Simulation summary

AlN(10-10), with one NH2 on each top Al and one H on each top N, after adsorbing 8.6 HCl per nm² (0.93 nm² supercell) was studied in HSE06//r2SCAN+rVV10, where its VBM of the upper half of the slab vs. vacuum equals -7.11 eV and its lowest empty level of the top half of the slab, measured from vacuum equals -2.30 eV.
Within DD-PBE0 on HSE06 geometries, a Cu dopant on a Ti site (Cu$_\text{Ti}$) in anatase TiO$_2$ (charge 0, spin 3/2, about C2v symmetry, nucleus: Ti with 6 O at 1.81 to 2.10 Å, 3.15 Å from the atom with the most spin, mean of 2 alike) (remark: not checked against measurements; a lower, rearranged state exists) is found to have a ⁴⁷Ti quadrupolar coupling constant of 18.0 MHz.
WSe$_2$ (5 ML, layer sequence AbA BcB AbA BcB AbA) (stacking order: bottom → top, anions: uppercase) was studied in rev-vdW-DF2 with spin-orbit coupling (remark: not checked against measurements), where its E$_v$(Γ) vs. top-surface vacuum level equals -5.003 eV, its fraction of the VBM probability density in layer 1 from the bottom equals 6 %, its fraction of the VBM probability density in layer 2 from the bottom equals 27 %, its fraction of the VBM probability density in layer 3 from the bottom equals 35 %, its fraction of the VBM probability density in layer 4 from the bottom equals 27 % and its fraction of the VBM probability density in layer 5 from the bottom equals 6 %.
The reaction Si-O + H2O → Si-OH + H-O of one molecule with one Si-O bond in organosilicate glass (SiCOH) with CH2 as a quarter of its bridges (modelled as Si32C16O48H32) (at one 1.63 Å bond picked as typical, with the attacked Si bonded to 4 O, and the leaving O to 2 Si at an angle of 144° to the bond) was studied in rev-vdW-DF2 on r2SCAN+rVV10 geometries (remark: the same calculation in r2SCAN+rVV10 missed its lab check on reaction energies; the glass is a bond-switching model), where its net reaction energy E$_{rxn}$ (reference: molecule in vacuum and empty glass matrix, negative values favorable) equals 0.69 eV.
Hf dopant on the Zr site at the 180° (010) domain wall in orthorhombic Pca2_1 Hf$_{0.5}$Zr$_{0.5}$O$_2$ (tetragonal distortion pattern retained, polar layers in registry, alternating (001) cation planes, q = 0, defect at fractional coordinates (0.5, 0, 0.5) of the nonpolar parent, 53 Å² of wall per defect) was studied in r2SCAN+rVV10, where its d$_{min}$(Hf) at the lowest-energy domain-wall site equals 2.02 Å, its net Bader charge of Hf at its preferred position at the wall equals 2.73 e, its minimum Hf bond length in the lower-energy domain equals 2.03 Å and its Bader charge of Hf in its preferred domain equals 2.73 e.
Within B2GP-PLYP-D3(BJ)//ωB97X-D3(BJ), the H⁻ + TaHF$_2$⁺ ion-pair channel of gas-phase TaH$_2$F$_2$ under electron impact (remark: not checked against measurements) is found to have a thermodynamic threshold (T = 0 K) of 10.59 eV.
the aqueous-phase reaction of F⁻ with SiH$_2$(OSiH$_3$)–OSiH$_3$ (HSQ cluster model) that breaks the Si–O bond (with 3 extra explicit water molecules and 1 M etchant, via an associative route) was studied in PBE0-D3(BJ)/SMD//B3LYP-D4 (remark: this method missed its lab check; rough, as its top isn't a saddle), where its Gibbs free energy barrier at 25 °C (largest rise from the reactants or any preceding minimum) equals 122.6 kJ mol⁻¹ and its log10 k (Eyring, per bond, k in s⁻¹, 25 °C, 1 M etchant) equals -8.7.
Within DD-RSH-CAM, a Mo dopant on a B site (Mo$_\text{B}$) in zincblende BP (space group #216) is found to have a maximum stable charge state of 1 e and a lowest stable charge state of -1 e.
the asymmetric 51.7° grain boundary (6 -8 5)/(2 0 -1) (Σ25) in fcc Cu was studied in PBEsol + Landauer transport (remark: the same calculation in r2SCAN missed its lab check; may not be converged), where its RA equals 0.189 fΩ m², its mean electron reflectivity seen from the (6 $\bar{8}$ 5) grain equals 16.2 %, its mean electron reflectivity seen from the (2 0 $\bar{1}$) grain equals 19.2 % and its Landauer G/A equals 0.9372 ×10¹⁵ S/m².
Within r2SCAN+rVV10, the reaction O-H* + MoOF4 → O-MoOF3* + HF on amorphous HfO$_2$ surface with an OH density of 6.7 nm⁻² (surface cell area 1.19 nm²) (remark: this method missed its lab check on barriers; one patch of a glass that a learned potential made; the products lie above the transition state; the saddle covers only part of the step) is found to have a ΔE$_{TS}$ (vs. separated reactants) of -1.51 eV.
Within r2SCAN ΔSCF on r2SCAN+rVV10 geometries, a surface F atom (bonded to Al; level with the surface's top heavy atom; one of 7 alike) of fluorinated α-Al2O3(0001), with 5.1 terminal F and 5.1 bridging F per nm² (remark: its lab check passed, but had no case like this) is found to have a F 1s CEBE (vs. vacuum, calibrated to one measured line) of 692.65 eV.
wurtzite Al0.75Sc0.25N with B on 8.33% of the cation sites ((0001) film at -1% biaxial strain, one quasi-random Al32Sc12B4N48 cell) was studied in r2SCAN meta-GGA (remark: not checked against measurements), where its static dielectric tensor component ε$_{11}$ = ε$_{22}$ at constant strain (3 ∥ c) equals 9.69 and its static dielectric constant parallel to c at constant strain, ε$_∥$^S equals 11.72.
Mg-Ti co-doped wurtzite Al$_{0.67}$Sc$_{0.33}$N with 4.17% Mg and 4.17% Ti on the cation sites (fully relaxed, single Al$_{28}$Sc$_{16}$Ti$_2$Mg$_2$N$_{48}$ SQS, single domain) was studied in r2SCAN+rVV10 (remark: this method missed its lab check), where its d33 piezoelectric coefficient equals 29.3 pm/V, its d31 piezoelectric coefficient equals -10.3 pm/V, its d15 piezoelectric coefficient equals -2.2 pm/V and its effective thin-film piezoelectric constant d33,f, clamped in plane, along c equals 14.50 pm/V.
The reaction N (adatom) + As (top layer) → N (top layer) + As (adatom) (an adatom's exchange into the top layer) on bare GaAs(110) surface (1.35 nm² supercell) was studied in HSE06-D3(BJ)//r2SCAN+rVV10 (remark: not checked against measurements), where its reaction energy equals -0.66 eV.
Within r2SCAN meta-GGA, wz-GaN ((0001) growth plane, -1% biaxial strain) (remark: not checked against measurements) is found to have a unit-cell parameter a of 3.152 Å and a c of 5.210 Å.
Within r2SCAN + SOC, monoclinic Ca1 Cu2 Sn2 (space group #12) (crystal structure from r²SCAN, cell edges b, c, a in order of increasing length) is found to have a ρλ product (constant mean free path, from the direction-averaged conductivity) of 15.2 ×10⁻¹⁶ Ω m².
Within r2SCAN meta-GGA, an O atom (bonded to 2 In, 1 Ga and 1 Zn; 2.76 Å from the defect) at interstitial H (charge -1; as H on metal; nearest metals Ga at 1.6 Å, Zn at 1.7 Å, In at 2.9 Å, Zn at 3.0 Å and Zn at 3.5 Å) in InGaZnO$_4$ in the amorphous phase (remark: not checked against measurements; a learned potential made the glass; usually not the lowest form at this charge; includes a lasting rearrangement of the glass; without the cell's charged background, about 0.2 eV higher per unit of positive charge; with the core hole its sign may differ) is found to have an initial-state chemical shift of the O 1s binding energy from its mean in the defect-free film of 0.13 eV and an initial-state contribution to the O 1s binding energy shift, referenced to the same atom with no defect present of 0.10 eV.
Within harmonic transition-state theory on RPBE//rev-vdW-DF2, N$_2$H$_4$* → 2 NH$_2$* on NH-precovered Ir(111) (3.9 NH/nm²) (supercell area of 1.03 nm²) (remark: the layer has a lower arrangement that the search missed; the search may have missed a lower arrangement of the layer) is found to have a log10 k$_f$(200 °C) in s⁻¹ of 6.6, a log10 k$_f$(300 °C) in s⁻¹ of 7.5, a log10 k$_f$(400 °C) in s⁻¹ of 8.2 and a log10 of the reverse rate constant in s⁻¹ at 300 °C, per site at unit coverages of 3.2.
A Si dopant on a Mo site (Si$_\text{Mo}$) in 2H-MoS$_2$ (space group #194) was studied in DD-RSH-CAM, where its nearest-neighbor Si-S distance (charge state 0) equals 2.21 Å, its magnitude of the Si displacement from its lattice site for defect charge 0 equals 0.51 Å, its nearest-neighbor Si-S distance (charge state -1) equals 2.29 Å, its magnitude of the Si displacement from its lattice site for defect charge -1 equals 0.02 Å, its nearest-neighbor Si-S distance (charge state -2) equals 2.30 Å and its magnitude of the Si displacement from its lattice site for defect charge -2 equals 0.01 Å.
Within r2SCAN-D4//ωB97X-D3(BJ), the gas-phase EI fragmentation pathway In(SiH$_3$)$_2$ + e⁻ → [In(SiH$_3$)]⁺ + SiH$_3$ + 2e⁻ (remark: not checked against measurements) is found to have a thermodynamic threshold (T = 0 K) of 8.38 eV.
Bis(tert-butylimido)bis(dimethylamido)molybdenum adsorbed on a full inhibitor layer of butanethiol (bound by BuSH → C4H9* + S* + ½ H2; 2.7 per nm²), less one molecule per cell, on clean (110) surface of tungsten (surface cell area 1.48 nm²) was studied in transition-state theory on optB88-vdW//r2SCAN+rVV10 (remark: not checked against measurements; with estimated vibrations), where its Arrhenius E$_{des}$ for intact molecular desorption at 250 °C equals 1.18 eV, its log10[k$_{des}$,mol (s⁻¹)] at 150 °C equals 5.7, its log10[k$_{des}$,mol (s⁻¹)] at 250 °C equals 8.4 and its log10[k$_{des}$,mol (s⁻¹)] at 350 °C equals 10.2.
Within r2SCAN+rVV10, single Hf atom on suspended single-layer 1H-MoS$_2$ with one V_S in the top face (remark: this method missed its lab check) is found to have an adsorption energy at the most stable site, relative to the isolated atom (positive = bound) of 6.86 eV, an energy at the penetration transition state, referenced to the free atom of -1.78 eV, an energy at the most stable site relative to bulk Hf of -0.18 eV, an energy relative to bulk Hf at the transition state for passing through of 4.90 eV, a most favourable site energy, adatom on the perfect sheet taken as zero of -4.07 eV and an energy relative to an adatom on the pristine sheet at the transition state for passing through of 1.01 eV.
Within RPA@PBEsol//r2SCAN+rVV10, the TMGa precursor adsorbed on a bare (100)-oriented TiN substrate (coverage 0.86 × 10¹⁴ cm⁻², molecular state) (remark: not checked against measurements) is found to have an E$_{ad}$ (negative values indicate attraction to the surface) of -1.26 eV.
the step in which adsorbed WF$_6$ and adsorbed SiH$_3$ react to give adsorbed WF$_5$ and adsorbed SiH$_3$F on Si-terminated tetragonal WSi$_2$(112) was studied in harmonic transition-state theory on rev-vdW-DF2 (remark: this method missed its lab check on barriers; only an estimate, as no saddle converged), where its log10 of the forward rate constant in s⁻¹ at 200 °C, per site at unit coverages equals 5.8, its log10 of the forward rate constant in s⁻¹ at 300 °C, per site at unit coverages equals 6.8, its log10 of the forward rate constant in s⁻¹ at 400 °C, per site at unit coverages equals 7.4 and its log10 of the reverse rate constant in s⁻¹ at 300 °C, per site at unit coverages equals 6.5.
A Cu dopant on a Ga site (Cu$_\text{Ga}$) in beta-Ga$_2$O$_3$ (space group #12) (Wyckoff letter i, multiplicity 4, bonded to 6 O, mean bond length 2.00 Å) was studied in r2SCAN meta-GGA (remark: this charge state isn't settled), where its copper Bader net charge at a total defect charge of +2 equals 1.53 e.
Within HSE06 hybrid DFT, tetragonal Ca1 N1 Ni1 (space group #131) (r2SCAN-optimized geometry) is found to have an a-axis ρ₀λ figure of merit in the constant-mean-free-path approximation of 9.24 ×10⁻¹⁶ Ω m², a ρ₀λ product along c (constant mean free path approximation) of 544 ×10⁻¹⁶ Ω m² and a ρλ product (constant mean free path, from the direction-averaged conductivity) of 13.7 ×10⁻¹⁶ Ω m².
Within rev-vdW-DF2, Ta(NH)I5 adsorbed on N-terminated ε-TaN(10-11) (remark: a pose with a barely broken bond is lower; some starts fell apart, so it may be short-lived) is found to have a shortest Ta(adsorbate)–Ta(surface) bond length of 3.59 Å, a smallest bond length between I of the adsorbate and Ta of the surface of 2.89 Å, a smallest bond length between N of the adsorbate and Ta of the surface of 2.20 Å, a longest Ta-I bond length in the adsorbate of 3.15 Å, an intra-adsorbate Ta–N bond length of 1.97 Å and an intra-adsorbate Ta–H bond length of 2.27 Å.
Within PBE0-D3(BJ)//ωB97X-D3(BJ), the gas-phase dissociative electron attachment e⁻ + CF3CHF → CF3CF⁻ + H (parent molecule: 1,2,2,2-tetrafluoroethyl radical) (remark: not checked against measurements) is found to have a thermodynamic threshold (T = 0 K) of 2.36 eV.
Within RPA@PBEsol//r2SCAN+rVV10, CH$_4$ on 2×1-reconstructed Si$_{0.5}$Ge$_{0.5}$(100) with both atoms of each dimer capped by one H (coverage 0.82 × 10¹⁴ cm⁻², molecular state) (remark: not checked against measurements; one random arrangement of the alloy) is found to have an E$_{ad}$ (negative values indicate attraction to the surface) of -0.11 eV.
a free-standing (001) film of 2 cation layers cut from polar orthorhombic (Pca21) Hf0.5Zr0.5O2 (polar axis c, Hf and Zr in alternate planes, with 2 H2O taken up on each face per 26 Å² cell) was studied in one-shot HSE06 on r2SCAN+rVV10 orbitals and geometries (remark: not checked against measurements; includes the effect of the field from its faces' net charge; it may have no barrier to the lower form; only metastable), where its surface excess energy per unit area relative to the parent crystal and gaseous H$_2$O at 0 K, averaged over both sides equals 0.042 J m⁻² and its E$_{form}$ from bulk monoclinic P21/c and free molecular H$_2$O at 0 K equals 101.7 meV per cation.
a single Hf adatom on Hf(0001) was studied in transition-state theory on r2SCAN+rVV10 with PBEsol's prefactor (remark: this method missed its lab check on barriers; the slab's magnetism may be an artefact), where its per-path rate constant for hopping in the lowest-barrier direction at 25 °C equals 4.3e+10 s⁻¹.
a single gas-phase pair of neutral Co and Cd atoms (lowest-energy state found, separate α and β spatial orbitals) was studied in scalar-relativistic r2SCAN, where its ⟨S²⟩ value at R = 1.3 Å equals 0.77, its ⟨S²⟩ value at R = 1.4 Å equals 0.76, its ⟨S²⟩ value at R = 1.5 Å equals 1.45, its ⟨S²⟩ value at R = 1.6 Å equals 1.53, its ⟨S²⟩ value at R = 1.8 Å equals 3.79 and its ⟨S²⟩ value at R = 2 Å equals 3.79.